First-principles data

1. Al5P4Sb (I-4, #82): PBEsol harmonic average of the effective mass of holes over crystal directions 0.328 m_0, G_Hill 41.58 GPa, E_Hill 106.0 GPa, second-order elastic constant C11 125.3 GPa, second-order elastic constant C12 50.49 GPa
2. K3AgH4 (Imm2, #44): r2SCAN (remark: doubtful) harmonic average of the effective mass of holes over crystal directions 1.479 m_0
3. Sc3GaAlN5 (Imm2, #44): r2SCAN harmonic average of the effective mass of holes over crystal directions 0.441 m_0
4. NbSe2IBr (P-1, #2), atomically thin sheet, 2-layer-thick film: r²SCAN+D3(BJ) (remark: doubtful) harmonic average of the effective mass of holes over crystal directions 1.779 m_0
5. SrMg5Te2Se4 (C2, #5): r2SCAN harmonic average of the effective mass of holes over crystal directions 0.411 m_0, mixing energy relative to SrMg5Te6 and SrMg5Se6 in the C2/m structure 27.26 meV per atom
6. Hf2SiGeO8 (I-4m2): r2SCAN harmonic average of the effective mass of holes over crystal directions 2.619 m_0, mixing energy relative to HfSiO4 and HfGeO4 in the I41/amd structure 6.810 meV per atom
7. NbSe2Cl2 (P-1, #2): TASK harmonic average of the effective mass of holes over crystal directions 3.210 m_0
8. KRhTe2 (P-3m1, #164): TM harmonic average of the effective mass of holes over crystal directions 0.608 m_0
9. TlInCdGeSe4 (I222): r²SCAN+rVV10 harmonic average of the effective mass of holes over crystal directions 0.510 m_0
10. Li4CaSb2 (R-3m, #166): TASK harmonic average of the effective mass of holes over crystal directions 0.342 m_0
11. Hf3Zr2S6Se4 (Cm, #8): rev-vdW-DF2 harmonic average of the effective mass of holes over crystal directions 0.611 m_0
12. Bi3Sb3S4Te5 (P1, #1), atomically thin sheet, 2-layer-thick film: LDA (remark: doubtful: the gap is so narrow that the bands may be inverted) harmonic average of the effective mass of holes over crystal directions 1.033 m_0
13. SnTeS4 (Pmn21, #31), atomically thin sheet, thickness 1 layer: r²SCAN+D3(BJ) harmonic average of the effective mass of holes over crystal directions 0.509 m_0
14. Rb2CdF4 (I4/mmm): TASK harmonic average of the effective mass of holes over crystal directions 1.058 m_0
15. bismuth selenide bromide (P3m1, #156), atomically thin sheet, 4-layer-thick film: rVV10 harmonic average of the effective mass of holes over crystal directions 1.475 m_0
16. AgNCO (P21/m): r²SCAN+D3(BJ) harmonic average of the effective mass of holes over crystal directions 1.605 m_0
17. InGa2Te3 (Cm, #8): r²SCAN+D3(BJ) harmonic average of the effective mass of holes over crystal directions 0.332 m_0
18. LiRhS2 (P-3m1, #164): r2SCAN harmonic average of the effective mass of holes over crystal directions 1.218 m_0
19. Cs2RbKCd4P4 (C2/m, #12): PBEsol harmonic average of the effective mass of holes over crystal directions 0.080 m_0, mixing energy relative to CsKCd2P2 and CsRbCd2P2 in the P-3m1 structure 1.626 meV per atom
20. InBiS (C2/m, #12), atomically thin sheet, 2-layer-thick film: optB88-vdW harmonic average of the effective mass of holes over crystal directions 0.159 m_0
21. CsSr2O6I (R3, #146): r2SCAN (remark: doubtful) harmonic average of the effective mass of holes over crystal directions 4.592 m_0
22. Cu3AlIn2Se6 (C2, #5): TASK harmonic average of the effective mass of holes over crystal directions 0.588 m_0
23. HfTiZr2Se2O10 (Cm, #8): r²SCAN+D3(BJ) (remark: doubtful) harmonic average of the effective mass of holes over crystal directions 0.542 m_0
24. Li2PdI6 (P-31m, #162): rVV10 harmonic average of the effective mass of holes over crystal directions 0.595 m_0, G_Hill 3.90 GPa, E_Hill 10.81 GPa, second-order elastic constant C11 33.73 GPa, second-order elastic constant C12 10.35 GPa